Calculated properties

At the rSCAN level, PdCoGe₂ (Pmn2₁) (ε_[100] = -1.5%, uniaxial) shows a cell volume per atom of 14.4 Å3/atom.
According to MACE-MPA-0 (machine-learned potential), Sn₂ZrAg₂Sr (R3m) (under biaxial strain of -0.8% in the (0001) plane) has an energy difference ΔE with respect to the unstrained lattice of 1.040 meV atom⁻¹ and an average in-plane normal stress (+ tensile, − compressive) of -0.799 GPa.
According to GGA-PBE, In4PAs2Sb (Amm2) has a B_0 of 47 GPa.
At the SevenNet-0 (machine-learned potential) level, Ge₃HfF₁₀ (Pmmm) shows an E_f of -2.40 eV per atom.
According to vdW-DF, Ta₅B₂Si (I4/mcm) (at the lattice parameters of V₅B₂Si) has a near-Fermi-level density of states (DOS, window half-width ≈ 0.4 eV) of 0.345 states/eV per atom.
According to HSE06 hybrid DFT, an ultrathin sheet of MoSeTe has a computed energy band gap of 1.70 eV.
According to PET-MAD-S 1.6 (machine-learned potential), rock-salt PbSe (under biaxial strain of -1% in the (001) plane) has a frequency of the lowest Γ-point optical mode (negative values denote imaginary frequencies) of 47.77 cm⁻¹.
According to GGA-PBE, Zr₃NbO₈ (I4/mmm) (at 1.5 GPa) has a cell volume per atom of 10.9 Å3/atom.